Calculated properties

Q: What does DFT-r2SCAN give for the (110) surface of HfC (Fm-3m) (16.4 Å slab, with a stepped cut in a cell of 4.64 × 6.56 Å, for the outermost C atom)?
A: The Bader charge is -1.87 e and the shortest C-Hf interatomic distance is 2.189 Å.

Task: estimate the transition-state theory on r2SCAN+rVV10 result for the reaction Ge-Ge + H2S → Ge-SH + H-Ge of one molecule with one Ge-Ge bond in amorphous-phase GeSe (at one 2.5 Å bond picked for a low product and as typical, with the attacked Ge bonded to 3 Se and 1 Ge, and the leaving Ge to 4 Ge at angles of 82°, 107° and 112° to the bond) (remark: not checked against measurements; a learned potential made the glass; no tunnelling or back reaction).
Answer: log10 prefactor (s⁻¹, incl. ZPE term, 900 °C) 12.9

Q: What does r2SCAN+rVV10 give for the band of the antisymmetric C-H stretch of CH3 bonded to N (10 modes per cell) at the reacting site after the step Ti(NMe2)4 → Ti(NMe2)3* + NMe2* on pristine Ru(0001) (1.0 nm² cell) (remark: such values missed their lab check in r2SCAN+rVV10; the product may have lower forms)?
A: The intensity-weighted band center in the harmonic approximation is 2978 cm⁻¹, the ν_anh (Morse estimate) is 2841 cm⁻¹ and the harmonic freq. (deuterated, H → D) is 2206 cm⁻¹.

Task: estimate the r2SCAN+rVV10//rev-vdW-DF2 result for the dissociation of adsorbed AlH3(N(CH3)3) into adsorbed AlH3 and adsorbed N(CH3)3 on Al-terminated NiAl(100) (remark: this method puts whole depositions too far uphill).
Answer: reaction energy for separately adsorbed reactants and products 0.23 eV

Q: What does DFT-r2SCAN give for an In atom (neighbours O at 2.12, 2.25, 2.26, 2.30 and 2.33 Å; H at 1.79 Å; nearest metal In at 3.15 Å; 1.79 Å from the defect) at interstitial H (charge -1; as H on metal; nearest metals In at 1.8 Å, Zn at 2.6 Å, In at 3.1 Å, Zn at 3.1 Å and Zn at 3.1 Å) in amorphous indium zinc oxide with an atomic In:Zn ratio of 1:1 (remark: not checked against measurements; a learned potential made the glass; usually not the lowest form at this charge; without the cell's charged background, about 0.2 eV higher per unit of positive charge; with the core hole its sign may differ)?
A: The In 1s BE shift (initial state only) vs. mean In BE of the defect-free film is -0.29 eV and the initial-state In 1s core-level binding energy shift relative to the same atom in the defect-free structure is -0.53 eV.

Q: What does TASK on r2SCAN geometries give for In-site-doped In2O3 (Ia-3) with [Ta]/([Ta] + [In]) = 1.56% (4.8×10²⁰ cm⁻³) (periodic array of neutral dopants, site beside 6 O, at the undoped r2SCAN lattice, site symmetry 2, no spin-orbit coupling) (remark: not checked against measurements; another form is close in energy, and other methods may prefer it)?
A: The Fermi level relative to the conduction band minimum is 1.097 eV.

Q: What does r2SCAN+rVV10 on rev-vdW-DF2 geometries give for an ordered monolayer of the alcohol C12H26O (R-OH → RO* + H*, R = dodecyl, H* on a surface anion) on adsorbate-free rutile-type TiO2(110) (2.61 molecules per nm², 1 per cell) (remark: not checked against measurements; sensitive to the slab's thickness)?
A: The per-molecule reaction energy ΔEr (from the uncoated surface and gaseous reactant, ΔEr < 0 favorable) is -2.18 eV.

Task: estimate the rev-vdW-DF2//r2SCAN+rVV10 result for the etch step Cl(g) → Cl (on the site's own Ge), with none of the surface's bonds parted, though Ge-Ge is stretched to 3.0 Å (the first reaction of Cl• near the Ge-Si dimer bond of (*Ge)2(*SiCl)GeCl) on Si0.5Ge0.5(100)-(2×1), with one Cl on each dimer atom (at a site where one Ge atom starts bonded to Cl at 2.16, Ge at 2.44, Ge at 2.45, Si at 2.47 Å, 1.22 nm² cell) (remark: r2SCAN+rVV10 missed its lab check on barriers; a structure isn't fully relaxed; another bond may react more easily; its electronic state is in doubt; one random arrangement of the alloy; semilocal DFT tends to lower or remove radicals' barriers; the etchant has already bound at the start; the saddle covers only part of the step; the saddle may be that of another motion).
Answer: activation energy of the reverse reaction 0.08 eV

Task: estimate the PBEsol on HSE06 geometries result for a Ba–Ba defect pair (BaHf–BaHf) in monoclinic HfO2 (charge -1, spin 1/2, about C1 symmetry, nucleus: Hf with 7 O at 2.03 to 2.23 Å, 6.57 Å from the atom with the most spin) (remark: this charge is never the stable one; the isotropic part lacks core polarization).
Answer: isotropic component of the ¹⁷⁷Hf hyperfine tensor 4.79 MHz and axial part (A∥ − A_iso)/2 of the ¹⁷⁷Hf hyperfine tensor 0.37 MHz

Q: What does optB88-vdW//rev-vdW-DF2 give for the reaction CH2* → CH* + H* on Al-terminated D023-ZrAl3(110) (remark: the same calculation in rev-vdW-DF2 missed its lab check)?
A: The energy barrier for the surface reaction from the adsorbed initial state is 1.22 eV.

Q: What does RPBE give for nitrogen diffusing along a symmetric Σ3 (112)[1-10] tilt boundary in FCC rhodium (remark: the same calculation in r2SCAN missed its lab check)?
A: The E(substitutional N) − E(most stable N state there) is 0.97 eV and the relative stability of the N interstitial (energy above the lowest-energy N state there) is 0.00 eV.

Q: What does LAK on r2SCAN geometries give for cubic BN (F-43m) with a 3.12% Si fraction on the N sublattice (2.7×10²¹ cm⁻³) (periodic array of neutral dopants, at the undoped r2SCAN lattice, site symmetry 3m, no spin-orbit coupling) (remark: not checked against measurements; another form is close in energy, and other methods may prefer it; one dopant per cell can't show mixed charge states)?
A: The free-carrier-to-dopant ratio n_free/N_dop (carriers in host bands) is 0.00.

Task: estimate the G0W0@ωB97X-D3(BJ)//ωB97X-D3(BJ) result for gaseous Mo(NCMe) (name: (acetonitrile)molybdenum) (remark: not checked against measurements).
Answer: binding energy of occupied level 7, counted from the highest, with levels of like energy grouped 11.4 eV, binding energy of occupied level 8, counted from the highest, with levels of like energy grouped 11.8 eV, binding energy of occupied level 9, counted from the highest, with levels of like energy grouped 12.9 eV, binding energy of occupied level 10, counted from the highest, with levels of like energy grouped 14.8 eV, binding energy of occupied level 11, counted from the highest, with levels of like energy grouped 16.2 eV and binding energy of occupied level 12, counted from the highest, with levels of like energy grouped 23.2 eV

Q: What does PBE0-D3(BJ)//ωB97X-D3(BJ) give for the gas-phase EI fragmentation pathway LaCl2(NiPr2) + e⁻ → LaCl(NiPr2) + Cl⁺ + 2e⁻ (remark: not checked against measurements)?
A: The thermochemical threshold Eth(0 K) is 18.26 eV.

Q: What does DFT-HSE06 give for an Ag–vacancy defect pair (AgZn–VZn) in ZnO (charge -2, spin 1/2, about Cs symmetry, nucleus: Zn with 4 O at 1.89 to 1.99 Å, 3.19 Å from the atom with the most spin, mean of 2 alike) (remark: the isotropic part lacks core polarization)?
A: The a_iso(⁶⁷Zn) is -7.38 MHz and the ⁶⁷Zn anisotropic hyperfine constant b (A∥ = a + 2b) is -0.81 MHz.

Q: What does r2SCAN+rVV10 give for the reaction Al-O + HBr → Al-Br + H-O of one molecule with one Al-O bond in amorphous-phase Al3O3N (at one 1.76 Å bond picked as typical, with the attacked Al bonded to 2 O and 2 N, and the leaving O to 3 Al at angles of 93° and 137° to the bond) (remark: a learned potential made the glass; other bonds change too; the attacked bond doesn't fully break)?
A: The zero-point energy correction to the transition-state energy relative to the free gas and the empty glass is 0.04 eV and the zero-point vibrational energy correction to the reaction energy (isolated molecule and bare glass as reactants) is 0.17 eV.

Q: What does DFT-HSE06 give for Al on Si's site next to N on O's site in ZrSiO4 (I41/amd) (in its lowest form at each charge) (remark: the supercell may bias an open shell's anisotropy; not checked against measurements)?
A: The algebraically smallest eigenvalue of Pij, the elastic dipole tensor, in the +3 charge state with EF at the valence-band edge (positive if the crystal expands) is 2.0 eV, the middle eigenvalue of the elastic dipole tensor, charge state +3, EF at the valence band maximum (positive for lattice expansion) is 10.9 eV and the maximum eigenvalue of the elastic dipole tensor Pij for q = +3 and EF = E_VBM (positive = expansive) is 20.7 eV.

Q: What does PBEsol ΔSCF on r2SCAN geometries give for Re on C's site in C (Fd-3m) (charge -1, atom: C with 3 C at 1.50 Å and 1 Re at 1.84 Å, 1.8 Å from the defect) (remark: such values missed their lab check; one k-point can split like atoms by about 0.3 eV)?
A: The binding-energy shift of the C 1s photoemission peak from its position in the defect-free material is -2.57 eV.

Task: estimate the transition-state theory on HSE06-D3(BJ)//r2SCAN+rVV10 result for the etch step (*O)2SiF2 + H2O(g) → (*O)SiF2(OH) + *OH (H2O breaking the Si-O back bond; once the site has reacted with 1 HF) on α-quartz SiO2(10-10) with 7.6 vicinal silanols per nm² (1.31 nm² cell) (remark: r2SCAN+rVV10 missed its lab check on barriers; a higher saddle may lie on the way).
Answer: decadic logarithm of the barrier-crossing frequency per vacant site in s⁻¹ from the gas at 1 Torr and 25 °C -9.3, decadic logarithm of the barrier-crossing frequency per vacant site in s⁻¹ from the gas at 1 Torr and 250 °C -4.7, decadic logarithm of the barrier-crossing frequency per vacant site in s⁻¹ from the gas at 1 Torr and 600 °C -2.2, log10 of the elementary-step rate constant in s⁻¹ from the adsorbed state at T = 25 °C -8.9, log10 of the elementary-step rate constant in s⁻¹ from the adsorbed state at T = 250 °C 0.0 and log10 of the elementary-step rate constant in s⁻¹ from the adsorbed state at T = 600 °C 4.6

Task: estimate the RPBE on r2SCAN+rVV10 geometries result for one Nb atom on a free-standing trigonal-prismatic (1H) MoTe2 monolayer missing one Te atom from its upper face (remark: the same calculation in r2SCAN+rVV10 missed its lab check; the top is a crossing of two electronic states).
Answer: ΔETS for atom permeation, referenced to the gas-phase atom -1.48 eV and energy of the penetration transition state referenced to the adatom on the pristine sheet 0.22 eV

Task: estimate the DFT-r2SCAN result for CoAl (Pm-3m, No. 221) (under a constant hydrostatic tension of 2 GPa, in tension along [111], other stresses relaxed, stress and strain counted from the hydrostatic state) (remark: run without spin, though a magnetic state lies lower at the highest stress).
Answer: ε_trans (⊥ load, ⊥ [1-10]) at ε_axial = +1% -0.2 %, ε_trans (⊥ load, ⊥ [1-10]) at ε_axial = +2.5% -0.4 %, ε_trans (⊥ load, ⊥ [1-10]) at ε_axial = +5% -0.9 %, ε_trans (⊥ load, ⊥ [1-10]) at ε_axial = +7.5% -1.3 %, ε_trans (⊥ load, ⊥ [1-10]) at ε_axial = +10% -1.7 % and ε_trans (⊥ load, ⊥ [1-10]) at ε_axial = +12.5% -2.2 %

Task: estimate the r2SCAN on r2SCAN+rVV10 geometries result for an I atom (in I3Ti; bonded to Ti, and to Zr of the surface) of reacted TiI4 (split into I3Ti (on O and Zr) and I (on Zr)) on bare (-111) surface of monoclinic ZrO2 (coverage 0.75 per nm²) (remark: other products may be lower).
Answer: Q_Bader of I (ground state) -0.53 e, I Bader charge (core-hole state, incl. hole charge) 0.08 e and ΔN_Bader of the adsorbate (core-hole state minus ground state, overestimates charge transfer) 0.23

Q: What does DFT-r2SCAN give for an extra Sr atom in amorphous sp²-bonded BN (charge 0, mean over cells' lowest sites) (remark: the glass is a bond-switching model; charge or spin leaves the guest in some cells)?
A: The Sr Bader charge is 1.64 e and the net spin moment is 0.0 μB.

Task: estimate the G0W0@ωB97X-D3(BJ)//ωB97X-D3(BJ) result for gaseous AlMe2(acac) (name: (acetylacetonato)dimethylaluminium) (remark: not checked against measurements).
Answer: binding energy of occupied level 8, counted from the highest, with levels of like energy grouped 13.2 eV, binding energy of occupied level 9, counted from the highest, with levels of like energy grouped 13.8 eV, binding energy of occupied level 10, counted from the highest, with levels of like energy grouped 14.2 eV, binding energy of occupied level 11, counted from the highest, with levels of like energy grouped 14.8 eV, binding energy of occupied level 12, counted from the highest, with levels of like energy grouped 14.9 eV and binding energy of occupied level 13, counted from the highest, with levels of like energy grouped 15.3 eV

Q: What does DFT-PBEsol give for Mo at a Co site of the [001] Σ5 (310) symmetric tilt grain boundary in C1 (CaF2-type) CoSi2 (one solute atom per 0.89 nm²) (remark: not checked against measurements; a lower, rearranged form isn't counted; the solute relaxes over 1 Å off that site)?
A: The segregation energy from its most stable form, off the lattice sites beside an empty Co site, in bulk CoSi2 (negative if bound) (most stable site) is -2.06 eV.

Q: What does HISS give for As on Ga's site with added H near the interface of Al2O3 on As-terminated In0.5Ga0.5As(001) (2.3 Å into the In0.5Ga0.5As from interface 1, the upper As-terminated (001) face of In0.5Ga0.5As against Al2O3) (remark: one site in one model; not checked against measurements)?
A: The ΔE(passivation) with H2 molecules as the source or sink of atoms, for εF at midgap in In0.5Ga0.5As (negative values exothermic) is -0.31 eV.

Task: estimate the r2SCAN-D4//ωB97X-D3(BJ) result for Ta(CH3)3Cl2 + CH3C(O)OH → Ta(CH3C(O)O)(CH3)2Cl2 + CH4 (protonolysis, gas phase) (remark: the same calculation in ωB97M-V missed its lab check on activation energies).
Answer: Δ‡H at 298 K (singlet PES, referenced to separated reactants) -11.9 kJ/mol

Task: estimate the DFT-HSE06 result for Br on the P site (BrP) in GaP.
Answer: E_ZPL (hole capture, initial charge +1) 1.64 eV, structural relaxation energy after a defect of charge +1 captures a hole 0.08 eV, peak photon energy emitted if hole capture by the +1 charge state is radiative 1.56 eV and emission bandwidth at 300 K for hole capture by a center of charge +1 0.15 eV

Task: estimate the DFT-HSE06 result for a Ti–vacancy defect pair (TiHf–VO) in HfSiO4 (I41/amd, No. 141) (charge -2, spin 1, about Cs symmetry, nucleus: O with 1 Si at 1.58 Å and 1 Hf at 1.99 Å, 2.89 Å from the atom with the most spin).
Answer: ¹⁷O isotropic hyperfine coupling constant -4.12 MHz, uniaxial hyperfine constant b of the oxygen-17 nucleus (A∥ = a + 2b) -0.86 MHz, oxygen-17 quadrupole coupling constant (QCC) -3.69 MHz, quadrupolar asymmetry parameter ηQ 0.33, spin-up minus spin-down electron count in the atom's Voronoi cell 0.013 electrons and s-orbital spin population in the atom's PAW sphere 0.001 electrons

Task: estimate the optB86b-vdW on r2SCAN geometries result for In on Ti's site in Ti5Si3 (P63/mcm) (the lowest of the inequivalent sites, rich limits set by the pure elements or spontaneous vacancies, ignoring other compounds) (remark: not checked against measurements).
Answer: In impurity formation energy in the Ti-rich limit, referenced to bulk In 1.84 eV and In impurity formation energy in the Si-rich limit, referenced to bulk In 0.60 eV

Task: estimate the DFT-HSE06 result for a-La2O3/a-SiO2 interface with a nearby oxygen vacancy (2.9 Å into the amorphous La2O3 from interface 2, at a site bonded to 4 La) (remark: one site in one model).
Answer: total spin moment in charge state 0 0.00 μB and closest La–La distance across the vacancy at charge 0 3.88 Å

Task: estimate the r2SCAN-D4//ωB97X-D3(BJ) result for an intermediate formed when TaH2Cl3 undergoes gas-phase ligand exchange with BH3 to yield TaH3Cl2 and BH2Cl (singlet, with both the old and the new bonds) (remark: not checked against measurements).
Answer: ΔH_298 with respect to the isolated reactants -90.2 kJ/mol